Simulation summary

formula	case	theory	remark	⁶⁷Zn NMR quadrupolar coupling parameter C_Q [MHz]
amorphous ternary oxide containing indium and zinc in a mole ratio of 1 to 2	Zn atom (bonded to 4 O; 3.95 Å from the defect) at an O vacancy (charge +2; the missing O was bonded to 4 Zn; nearest metals Zn at 2.0 Å, Zn at 2.1 Å, Zn at 2.3 Å, Zn at 2.5 Å and Zn at 3.5 Å)	LAK on r2SCAN geometries	such values missed their lab check; a learned potential made the glass; includes a lasting rearrangement of the glass	22.5